[r²SCAN] W7Al (P4/mmm): ρ = 17.32 g/cm³, atomisation energy per atom = 7.36 eV/atom, total density of states (TDOS) at E_F = 0.532 per eV per atom
[r²SCAN] Ca3ZrO5 (Pmc21): ρ = 3.98 g/cm³, decomposition energy (negative if stable) = 51 meV atom⁻¹, atomisation energy per atom = 6.29 eV/atom